{"compound": "GeSe2 in the amorphous state", "system": "reaction Ge-Se + HF → Ge-F + H-Se of one molecule with one Ge-Se bond, transition state for attack on a representative 2.41 Å Ge–Se bond, attacked Ge coordinated by 4 Se, leaving Se by 2 Ge at 103° to that bond", "method": "r2SCAN+rVV10", "remark": "a learned potential made the glass; a higher saddle may lie on the way", "d(Ge–Se) between the attacked and leaving atoms [Å]": 2.89, "d(Ge–F) between the attacked atom and the F from the molecule [Å]": 1.89, "F–H distance (F from the molecule, H the transferred atom) [Å]": 2.72, "d(Se_leaving–H_transferred) [Å]": 1.48}
{"compound": "α-cristobalite SiO2(101) with a single-silanol density of 4.9 nm⁻²", "system": "band of the antisymmetric deformation of CH3 bonded to Al (6 modes per cell) at the reacting site after the step O-SiMe3* + [AlMe2(OiPr)]2 → O-Al2Me3(OiPr)2* + SiMe4 (earlier: SiMe3(NMe2) binds at O-H and loses NMe2 as HNMe2), 1.6 nm² per periodic cell", "method": "rev-vdW-DF2", "remark": "not checked against measurements; the product may have lower forms", "integrated IR absorption intensity per cell, polarised along the surface normal [km/mol]": 2.5}
{"compound": "amorphous Ga-Zn oxide (Ga:Zn = 2:1)", "system": "O atom (bonded to 2 Ga and 1 Zn at 1.87 to 2.00 Å), defect-free, quenched sample 5", "method": "LAK on r2SCAN geometries", "remark": "such values missed their lab check; a learned potential made the glass", "C_Q(¹⁷O) [MHz]": 2.73}
{"compound": "Ag at the Σ7 (321)[-111] symmetric tilt grain boundary in fcc Rh", "system": "one solute atom per 0.81 nm²", "method": "DFT-PBEsol", "remark": "only its sign in r2SCAN was checked against measurements", "solute-induced change in the work of separation per solute atom in the Rice-Wang model, lowest-energy site on either fracture surface (negative = embrittling) [eV]": -1.43}
{"compound": "an O vacancy in amorphous In-Sb oxide (In:Sb = 5:1)", "system": "mean over sites, Fermi level at the conduction band minimum, against ½O2", "method": "HSE06 (relaxed in HSE06)", "remark": "a learned potential made the glass; not checked against measurements", "E_form, charge state +2 [eV]": 2.41}
{"compound": "rutile SnO2", "system": "substitutional aluminum impurity at the tin site neighboring a substitutional tantalum impurity at the tin site, charge +1, spin 1/2, about Cs symmetry, nucleus: O with 1 Al at 1.93 Å and 2 Sn at 2.10 Å, 2.7 Å from the atom with the most spin, mean of 2 alike", "method": "DD-PBE0 on HSE06 geometries", "Fermi contact hyperfine coupling a_iso of ¹⁷O [MHz]": -6.98, "axial component of the ¹⁷O hyperfine tensor, (A∥ − A_iso)/2 [MHz]": -7.92, "nuclear quadrupole coupling constant of ¹⁷O [MHz]": 5.96, "site spin magnetisation (Voronoi-cell integration) [electrons]": 0.044}
{"compound": "monoclinic ZrO2", "space_group": "P21/c", "system": "substitutional silicon impurity at the zirconium site neighboring a substitutional tantalum impurity at the zirconium site, minimum-energy configuration at every charge state", "method": "DFT-r2SCAN", "remark": "not checked against measurements", "ΔV_rel (q = +1, EF = EV) [Å³]": -5.2, "relaxation volume (charge state +1, electron reservoir at the CBM) [Å³]": -5.1, "rate of change of the formation energy with equibiaxial tensile strain in (001), charge +1, Fermi level at the top of the valence band [meV/%]": 159, "dE^f/dε under [100] uniaxial tension, charge state +1, EF = EV [meV/%]": 21}
{"compound": "Cl-covered InP(110) at a coverage of 1.4 Cl atoms/nm², starting from the clean surface", "system": "removal of one surface atom as InCl(g), 1.47 nm² slab cell", "method": "RPBE//r2SCAN+rVV10", "remark": "not checked against measurements; a rebuilt layer, which a real surface needn't reach; an upper bound", "E_removal (easiest site found, any ligands from the surface) [eV]": 1.73}
{"compound": "Sn_6 on ML 1T-PtSe2", "system": "most stable configuration found, no reaction with the surface", "method": "rev-vdW-DF2", "remark": "the same calculation in r2SCAN+rVV10 missed its lab check", "Eb = [n E_adatom/slab − E_cluster/slab − (n − 1) E_slab]/n [eV]": 0.97, "E_detach (one atom to an isolated adatom) [eV]": 1.33, "fragmentation energy into adsorbed clusters of 4 and 2 atoms [eV]": 1.74, "fragmentation energy into adsorbed clusters of 3 and 3 atoms [eV]": 1.79}
{"compound": "amorphous Ga-Zn oxide (Ga:Zn = 1:2)", "system": "Zn atom (bonded to 4 O at 1.86 to 2.15 Å), defect-free, quenched sample 5", "method": "LAK on r2SCAN geometries", "remark": "such values missed their lab check; a learned potential made the glass", "⁶⁷Zn NMR quadrupolar coupling parameter C_Q [MHz]": -36.0}
{"compound": "amorphous InGaZnO4 with a surface OH density of 6.9 nm⁻²", "system": "band of the Ga-O stretch of OH bonded to Ga (one mode per cell) at the reacting site before the step O-SnMe3* + H2O → O-SnMe2(OH)* + CH4 (earlier: SnMe4 binds at O-H and loses Me as CH4), 1.2 nm² per periodic cell", "method": "r2SCAN+rVV10", "remark": "such values missed their lab check in r2SCAN+rVV10; one small patch, and a learned potential made the glass", "wave number (harmonic) [cm⁻¹]": 617}
{"compound": "rhombohedral Ni2AuSn4", "space_group": "R-3m", "system": "grain-boundary-free, perfectly rough surfaces (p = 0), orientationally averaged", "method": "PBEsol + a Boltzmann size-effect model", "remark": "not checked against measurements; its bulk resistivity comes from a calculation that missed its lab check", "resistivity of a 5 nm wide square wire at 295 K [uOhm cm]": 41.3, "resistivity of a 10 nm wide square wire at 295 K [uOhm cm]": 26.4, "resistivity of a 20 nm wide square wire at 295 K [uOhm cm]": 18.8, "resistivity of a 50 nm wide square wire at 295 K [uOhm cm]": 14.4}
{"compound": "the aqueous cleavage of the Si-Si bond of SiF3-SiH2BH3⁻ (a cluster model of boron-doped silicon) by OH⁻", "system": "3 further explicit waters, etchant at 1 mol/L, associative path", "method": "ωB97M-V/C-PCM//B3LYP-D4", "remark": "this method missed its lab check; the change with temperature is unreliable; continuum solvation is poor at so high a charge", "log10 k (Eyring, per bond, k in s⁻¹, 80 °C, 1 M etchant)": -5.5}
{"compound": "Mg at the coherent Cu(111)–2 ML h-BN interface", "system": "A = 0.66 nm² per solute, coincidence lattice of 1:1 surface meshes, azimuthal rotation 0°, BN strained by 0.7% and 0.7%", "method": "rev-vdW-DF2", "remark": "not checked against measurements; an idealized interface, with no sites tried inside the BN", "impurity segregation energy from substitutional solution in bulk copper, energetically most favourable site (negative if bound) [eV]": -0.45}
{"compound": "TiN(111) slab capped by a complete layer of NH in place of the next N plane", "system": "N atom (in NH3, which has no bond to the surface; bonded to 3 H; accepting an H bond from N, donating an H bond to N) of reacted NH2 (turned into NH3 (with H from the slab, with no bond to the surface)), at a coverage of 1.08/nm²", "method": "r2SCAN ΔSCF on r2SCAN+rVV10 geometries", "remark": "its lab check passed, but had no case like this; an idealized termination; other products may be lower; a charge-transfer final state, so the main line may lie higher", "N 1s BE (vs. EF, one-point calibration to experiment) [eV]": 399.88, "ΔBE(N 1s) vs. the substrate peak [eV]": 2.66, "core-hole screening contribution to the N 1s BE shift relative to the substrate signal [eV]": 2.93}
{"compound": "pre-reaction complex of the gas-phase protolysis Zr(OH)2Cl2 + H2O → Zr(OH)3Cl + HCl", "system": "singlet state", "method": "ωB97M-V//ωB97X-D3(BJ)", "remark": "not checked against measurements", "ΔH(298 K) relative to separated reactants [kJ/mol]": -61.2}